Computed values

ordered Hf0.5Ti0.5Si in P21/m (+2% axial strain in the [010] direction) was studied in DFT-r2SCAN, where its density of states within about 0.2 eV of the Fermi level equals 0.227 states/eV per atom.
InBSb2 in R3m (at 1.5 GPa) was studied in optB88-vdW, where its density of states within about 0.2 eV of the Fermi level equals 0.203 states/eV per atom.
LiPd2Pb in Fm-3m was studied in DFT-r2SCAN, where its density of states within about 0.2 eV of the Fermi level equals 0.401 states/eV per atom, its mean Fermi velocity equals 8.429 10⁵ m/s, its elastic constant C11 equals 98.39 GPa, its elastic constant C12 equals 103.3 GPa and its elastic constant C44 equals 39.02 GPa.
Within DFT-PBE, ordered Sn0.5Ge0.4Si0.1 in R3m (remark: doubtful) is found to have a density of states within about 0.2 eV of the Fermi level of 0.075 states/eV per atom.
ordered NbAs0.5P0.5 in Imm2 was studied in AM05 (remark: doubtful), where its density of states within about 0.2 eV of the Fermi level equals 0.174 states/eV per atom.
O3-LiNiO2 was studied in DFT-PBEsol, where its density of states within about 0.2 eV of the Fermi level equals 0.591 states/eV per atom, its mean Fermi velocity equals 1.650 10⁵ m/s, its spin polarisation near the Fermi level equals 99.89 % and its largest spin moment on one atom equals 0.736 μB.
Within LAK, CoMnAs2 in Pmn21 is found to have a density of states within about 0.2 eV of the Fermi level of 0.303 states/eV per atom, a spin polarisation near the Fermi level of 60.30 % and a largest spin moment on one atom of 3.259 μB.
Within PBE+D4, a two-dimensional (2D) nanosheet of AgGaSSe (with the lattice vectors of InGaSSe) is found to have a density of states within about 0.2 eV of the Fermi level of 0.730 states/eV per atom.
Within DFT-r2SCAN, NaPbSi in P63/mmc (with the lattice vectors of InPbSi) (remark: doubtful) is found to have a density of states within about 0.2 eV of the Fermi level of 0.436 states/eV per atom.
HfN in P63/mmc was studied in DFT-PBEsol, where its density of states within about 0.2 eV of the Fermi level equals 0.361 states/eV per atom and its mean Fermi velocity equals 5.681 10⁵ m/s.
Within DFT-PBEsol, AgNaO in P4/mmm (pressure: 2.5 GPa) (remark: doubtful) is found to have a density of states within about 0.2 eV of the Fermi level of 0.072 states/eV per atom.
YRe2SiC in Cmcm (pressure: 8 GPa) was studied in DFT-r2SCAN, where its density of states within about 0.2 eV of the Fermi level equals 0.402 states/eV per atom.
ordered Zr0.5Ti0.5NbN2 in R3m ((0001) plane strained biaxially by +2%) was studied in optB86b-vdW, where its density of states within about 0.2 eV of the Fermi level equals 0.416 states/eV per atom.
Within DFT-r2SCAN, Ge3Sn in R3m (remark: doubtful) is found to have a density of states within about 0.2 eV of the Fermi level of 0.036 states/eV per atom.
anti-CdI2-type Ag2O ((0001) plane strained biaxially by +4.5%, remaining dimensions unchanged) was studied in DFT (LDA), where its density of states within about 0.2 eV of the Fermi level equals 0.638 states/eV per atom, its mean Fermi velocity equals 3.758 10⁵ m/s, its energy relative to the unstrained cell equals 39.29 meV/atom and its mean in-plane stress, positive in tension equals 9.280 GPa.
Ta4CrC5 in R-3m (-1% biaxial strain in the (10-10) plane) was studied in DFT-PBEsol, where its density of states within about 0.2 eV of the Fermi level equals 0.363 states/eV per atom, its spin polarisation near the Fermi level equals 15.72 %, its largest spin moment on one atom equals 1.676 μB, its energy relative to the unstrained cell equals 4.379 meV/atom and its mean in-plane stress, positive in tension equals -6.660 GPa.